rev-vdW-DF2 run on adsorbed SiHCl2 on Si-terminated NiSi2(111) carrying 8.7 pre-adsorbed Cl per nm², 1.15 nm² surface supercell (remark: this method missed its lab check on clean surfaces; the surface itself rearranges; an adsorbed state may be short-lived) finished: formation energy w.r.t. HCl(g) + SiH4(g) + H2(g) = -0.86 eV, weakening of adsorption relative to the clean surface (positive if weaker) = 1.57 eV
r2SCAN run on amorphous mixed oxide of indium, gallium and zinc in the atomic proportions 3:1:1, In atom (bonded to 6 O; 3.88 Å from the defect) at an O vacancy holding one H (charge -1; as H on metal; the missing O was bonded to 2 In and 2 Zn; nearest metals Zn at 1.7 Å, In at 1.9 Å, Zn at 2.2 Å, In at 2.4 Å and Zn at 3.3 Å) (remark: such values missed their lab check, which had only other elements; a learned potential made the glass; it may ionize in a larger cell; metals trap two of the electrons, and in HSE06 such forms are almost never as stable as charge +1) finished: ¹¹⁵In NQCC (C_Q) = 234 MHz, asymmetry parameter of the nuclear quadrupole interaction = 0.65
r2SCAN run on w-AlN, silicon-zinc pair (Si(Al)–Zn(Al)), q = 0 finished: atoms-in-molecules (AIM) charge of one nitrogen atom 3.2 Å from the defect's center = -2.40 e, atoms-in-molecules (AIM) charge of one nitrogen atom 3.4 Å from the defect's center = -2.25 e, avg. Bader charge (2 Al sites, 3.4 Å from defect center) = 2.42 e, avg. Bader charge (4 Al sites, 4.1 Å from defect center) = 2.41 e
r2SCAN run on alpha-Ga2O3 [R-3c], iridium-for-gallium substitution (Ir(Ga)) finished: Bader charge on Ir for defect charge state q = +3 = 2.26 e, Bader charge on Ir for defect charge state q = +2 = 2.06 e, Bader charge on Ir for defect charge state q = +1 = 1.79 e, Bader charge on Ir for defect charge state q = 0 = 1.41 e
HSE06 run on zincblende CdTe [F-43m], arsenic-for-tellurium substitution (As(Te)) finished: shortest As–Cd separation, defect charge 0 = 2.61 Å, Δr(As) from the lattice site, q = 0 = 0.02 Å
HSE06 run on interstitial O near the interface of Al2O3 on GaN(0001), 3.8 Å into the amorphous Al2O3 from interface 1, the Ga face, (0001), of GaN against Al2O3, bonded to 2 Al + 1 O at charge 0, bonded to 3 Al at charge -2 (remark: one site in one model; a metastable level; this method missed its lab check) finished: ε(0/-1) − E_VBM, GaN = 1.36 eV, trap depth below the GaN conduction band edge, 0/-1 transition = 1.85 eV, (0/-1) charge transition level above the VBM of amorphous Al2O3 = 2.18 eV, (0/-1) charge transition level below the CBM of amorphous Al2O3 = 3.26 eV, ε(-1/-2) − E_VBM, GaN = 0.69 eV, trap depth below the GaN conduction band edge, -1/-2 transition = 2.52 eV
PBEsol on r²SCAN geometries run on MoP [P-6m2], Bi migration by the vacancy mechanism, on P's site, paired with a vacancy of P (remark: the same calculation in r2SCAN missed its lab check) finished: E_a for diffusion at constant c_v = 2.39 eV
ωB97M-V/SMD//B3LYP-D4 with 12 explicit outer waters plus a DLPNO-CCSD(T) correction found without them run on dissociation of [Bi(C2O4)(H2O)6]⁺ into [Bi(C2O4)(OH)(H2O)3], 2 H2O and H⁺ in aqueous solution, ligand, in any protonation state: oxalate (remark: the same calculation in ωB97M-V/SMD missed its lab check; the method's mean absolute error on like measurements is 1.9 log units) finished: acidity constant pK_a at 25 °C = 5.2
r²SCAN+rVV10 + harmonic transition-state theory run on dangling bond on an O atom bonded to three Hf, near the interface between amorphous HfO2 and 1L WS2, 1.8 Å into the amorphous HfO2 from interface 1, total charge 0, reaction: O-H → bare O + H on a nearby anion (remark: one path at one site in one model; only H's modes are counted; no tunnelling; not checked against measurements) finished: ratio of forward rate constants for H and D, k_f(H)/k_f(D), at 125 °C = 3.7, ratio of forward rate constants for H and D, k_f(H)/k_f(D), at 400 °C = 2.4, hydrogen/deuterium rate ratio of the back reaction at 125 °C = 3.2, hydrogen/deuterium rate ratio of the back reaction at 400 °C = 2.1
LC-ωPBE-D3(BJ)/SMD//B3LYP-D4 with no outer waters and a literature proton hydration energy run on aqueous half-reaction [CeF2(H2O)7]²⁺ + e⁻ ⇌ [CeF2(H2O)6]⁺ + H2O (remark: the same calculation in ωB97M-V/SMD missed its lab check; the method's mean absolute error on like measurements is 0.44 V) finished: standard reduction potential vs. SHE = 2.18 V
binary-encounter-Bethe (BEB) theory on G0W0 levels//ωB97X-D3(BJ) run on gaseous BBr3(CO), name: tribromo(carbonyl)boron (remark: not checked against measurements) finished: σ_ion (total, electron impact, 12 eV) = 0.988 Å², σ_ion (total, electron impact, 15 eV) = 3.65 Å², σ_ion (total, electron impact, 20 eV) = 7.77 Å², σ_ion (total, electron impact, 30 eV) = 13.1 Å², σ_ion (total, electron impact, 50 eV) = 16.9 Å², σ_ion (total, electron impact, 70 eV) = 17.4 Å²
HSE06 ΔSCF run on SiO2 on Si(001), O atom (bonded to 2 Si at 1.64 to 1.65 Å with an angle of 136°; 3.5 Å from the defect's centre; 0.2 Å into the amorphous SiO2 from the interface) at a Si dangling bond (backed by three Si, a centre of the Pb family) (charge -1; 0.8 Å into the Si from the interface) in a stack (remark: atoms' shifts narrowly missed their lab check; one small model of the interface) finished: defect-induced shift in the O 1s binding energy of the same atom = -0.77 eV
LDA run on vacancy-compensated Ce-doped Zn0.67Mg0.33O in the layered hexagonal phase, kept flat, with 2.08% Ce and 2.08% vacancies per cation site, no applied stress, one SQS realization with cell contents Zn30Mg16CeO48 (remark: not checked against measurements) finished: a = 3.409 Å, c-axis lattice parameter = 4.302 Å
RPBE//r²SCAN+rVV10 run on clean Ag(111) surface after uptake of 6.9 Br atoms/nm², surface unit cell of 0.86 nm² (remark: a rebuilt layer, which a real surface needn't reach; r2SCAN+rVV10 missed its lab check on level shifts) finished: electronic work function = 5.33 eV, ΔWF vs. unmodified surface = 1.07 eV
r²SCAN+rVV10 run on tetragonal (P42/nmc) Hf0.5Zr0.5O2:La,H with La at a cation-site fraction of 6.25% and H at an anion-site fraction of 3.12%, no applied stress, one SQS realization with cell contents Hf15Zr15La2O62H2 (remark: not checked against measurements) finished: bulk modulus (Voigt–Reuss–Hill average) = 107 GPa, G_H = 45 GPa
RPBE on r²SCAN geometries run on Mo3Si [Pm-3n], vacancy-mediated migration of zinc, Mo sublattice, paired with V_Mo, rich limits at the elemental references or the onset of spontaneous vacancy formation, other compounds not considered (remark: the same calculation in r2SCAN missed its lab check; an upper bound; diffusion in real samples may be far faster) finished: diffusion activation energy at the equilibrium vacancy concentration under Mo-rich conditions = 3.73 eV, diffusion activation energy at the equilibrium vacancy concentration under Si-rich conditions = 3.32 eV
DD-r²SCAN + one-dimensional multiphonon theory with HSE06 coupling run on C [Fd-3m], substitutional zinc (Zn(C)), net spin moment: 3 μB for charge +1, 2 μB for charge 0 (remark: the spin is unsure; other routes probably dominate; such values missed their lab check badly, and real capture can be far faster) finished: hole trapping cross-section at 300 K, direct multiphonon mechanism, trap charge 0 before capture = 3.4e-20 cm²
rev-vdW-DF2 run on Al(N(CH3)2)3 adsorbed on Al/Sc-terminated Al3Sc(111) precovered with 5.4 I per nm², 2.03 nm² surface supercell (remark: this method missed its lab check on clean surfaces; the surface itself rearranges; it binds differently on the clean surface) finished: weakening of adsorption relative to the clean surface (positive if weaker) = 1.18 eV
RPBE on r²SCAN geometries run on AlRh [Pm-3m], vacancy-mediated migration of osmium, on the Rh sublattice, in a pair with one Rh vacancy (remark: the same calculation in r2SCAN missed its lab check) finished: E_a for diffusion at constant c_v = 4.29 eV
r2SCAN run on V2AlC [P63/mmc], N migration by the interstitial mechanism (remark: not checked against measurements) finished: classical energy barrier to three-dimensional migration (no ZPE) = 3.90 eV, ZPE-corrected migration barrier for 3D diffusion = 3.90 eV
HISS run on Ga vacancy near the interface between Al2O3 and As-terminated In0.5Ga0.5As(001), d = 8.3 Å from interface 1 on the In0.5Ga0.5As side, upper In0.5Ga0.5As (001) face with As termination contacting Al2O3, 4×As coordination (remark: one site in one model; a metastable level in HSE06; not converged with the cell's size; the same calculation in HSE06 missed its lab check) finished: ε(-2/-3) − E_VBM, In0.5Ga0.5As = 0.73 eV
harmonic transition-state theory on optB88-vdW//rev-vdW-DF2 run on reaction AlH3(N(CH3)3)* → AlH3* + N(CH3)3* on Al-terminated Al3Ti(110) precovered with 3.6 CH3CH(CH3)O per nm², 1.4 nm² surface supercell (remark: the same calculation in rev-vdW-DF2 missed its lab check on clean surfaces' barriers; the layer rearranges into a higher form than its reference, and a lower one may exist; the barrier may be far too high, as the top wasn't joined to the reactant; no saddle, as the path falls straight to the products; may be too fast, as any rise to the separated fragments isn't counted) finished: decadic logarithm of the forward rate coefficient in s⁻¹ at 200 °C = 7.0, decadic logarithm of the forward rate coefficient in s⁻¹ at 300 °C = 8.1, decadic logarithm of the forward rate coefficient in s⁻¹ at 400 °C = 8.8, log10 of the reactive sticking coefficient at 300 °C, neglecting site blocking by the layer = -4.1
HSE06 run on C on Si's site near the interface of pseudomorphic Si0.75Ge0.25 on Si(001), 2.1 Å into the Si0.75Ge0.25 from interface 1, site bonded to 4 Si (remark: one site in one model) finished: total spin magnetisation in charge state 0 = 0.00 μ_B, shortest bond length of the C atom, to Si, charge state 0 = 2.002 Å, IAO charge of the C atom, charge state 0 = -0.81 e
r²SCAN-D4//ωB97X-D3(BJ) run on gas-phase ligand-exchange reaction Co(acac)2 + SiH2I2 → Co(acac)I + SiH2IOC(CH3)(CHC(CH3)(O)), acac: acetylacetonate (remark: not checked against measurements) finished: enthalpy of TS 2 of 2 at 298 K relative to the separated reactants, quartet surface = 15.6 kJ/mol